BaMgCdAs2 [P3m1, #156], temperature: 300, bands: hse06, carriers: electrons, doping: 19 / strained cells' levels (r2SCAN, without spin-orbit coupling) / electrons' deformation potential: 3.0 eV
AgScTe2 [R-3m, #166], temperature: 600, bands: hse06, carriers: electrons, doping: 19 / strained cells' levels (r2SCAN, without spin-orbit coupling) / electrons' deformation potential: 1.7 eV
sulvanite-type copper niobium sulfide, temperature: 600, bands: hse06, carriers: electrons, doping: 21 / strained cells' levels (r2SCAN, without spin-orbit coupling) / electrons' deformation potential: 2.5 eV
Bi3Se2S2Cl [C2/m, #12] / strained cells' levels (r2SCAN, without spin-orbit coupling) / electrons' deformation potential: 3.0 eV
Ba3Mg4Cd2As6 [P31m], temperature: 300, bands: hse06, carriers: electrons, doping: 19 / strained cells' levels (r2SCAN, without spin-orbit coupling) / electrons' deformation potential: 2.3 eV
zinc-blende InP [F-43m], temperature: 300, bands: hse06, carriers: electrons, doping: 19 / strained cells' levels (r2SCAN, without spin-orbit coupling) / electrons' deformation potential: 6.4 eV
MgGeTeO6 [P312], temperature: 300, carriers: electrons, doping: 19 / DFT-r2SCAN / electrons' deformation potential: 6.8 eV / electronic permittivity, as AMSET was given it: 3.5 / static permittivity, as AMSET was given it: 9.6 / polar phonon's effective energy: 70 meV / longitudinal modulus, as AMSET was given it: 244 GPa
Mg2GeO4 [Fd-3m], temperature: 300, bands: hse06, carriers: electrons, doping: 19 / strained cells' levels (r2SCAN, without spin-orbit coupling) / electrons' deformation potential: 6.0 eV
half-Heusler HfIrSb, temperature: 300, carriers: electrons, doping: 19 / DFT-r2SCAN / electrons' deformation potential: 7.4 eV / electronic permittivity, as AMSET was given it: 14.3 / static permittivity, as AMSET was given it: 20.1 / polar phonon's effective energy: 25 meV / longitudinal modulus, as AMSET was given it: 274 GPa
MgZn2O3 [P-3m1], temperature: 300, carriers: electrons, doping: 19 / DFT-r2SCAN / electrons' deformation potential: 6.8 eV / electronic permittivity, as AMSET was given it: 4.0 / static permittivity, as AMSET was given it: 18.2 / polar phonon's effective energy: 69 meV / longitudinal modulus, as AMSET was given it: 298 GPa
Sc4C3 [I-43d, #220], temperature: 600, bands: hse06, carriers: electrons, doping: 19 / strained cells' levels (r2SCAN, without spin-orbit coupling) / electrons' deformation potential: 3.6 eV
YMgCBr [P-3m1, #164], temperature: 300, bands: hse06, carriers: electrons, doping: 19 / strained cells' levels (r2SCAN, without spin-orbit coupling) / electrons' deformation potential: 2.3 eV